Computed values

optB88-vdW//rev-vdW-DF2 gives C2H4 adsorbed on (110)-oriented, Al/Rh-terminated RhAl after predeposition of 11.9 Al atoms per nm² (1.01 nm² cell) (remark: the same calculation in rev-vdW-DF2 missed its lab check on clean surfaces) an adsorption energy (negative if bound) of -1.04 eV and a change in adsorption energy from the clean surface (positive if weaker) of -0.01 eV.